Simulation summary

[LDA on r2SCAN+rVV10 geometries] a free-standing (001) film of 6 cation layers cut from tetragonal (P42/nmc) Hf0.5Zr0.5O2, indexed on a 3.6 × 3.6 × 5.2 Å cell, Hf and Zr in alternate planes, with 2 H2O taken up on each face per 26 Å² cell (remark: not checked against measurements; it may have no barrier to the lower form; only metastable): energy relative to the bulk monoclinic (P21/c) phase and free H2O at 0 K = -34.5 meV per cation
[PBEsol on r2SCAN+rVV10 geometries] free-standing (112) slab of tetragonal (P42/nmc) ZrO2 with 8 cation layers, indexed with a = 3.6 Å, b = 3.6 Å, c = 5.2 Å, coverage of 1 H2O per 37 Å² on each surface (remark: not checked against measurements; it may have no barrier to the lower form; only metastable): energy relative to the bulk monoclinic (P21/c) phase and free H2O at 0 K = 261.8 meV per cation
[HSE06 on r2SCAN+rVV10 geometries] M-phase (P21/c) HfO2 (100) film with 6 layers of metal ions and vacuum on both sides, double-sided H2O adsorption, 1 per side per 27 Å² cell (remark: not checked against measurements): energy relative to the bulk monoclinic (P21/c) phase and free H2O at 0 K = 218.1 meV per cation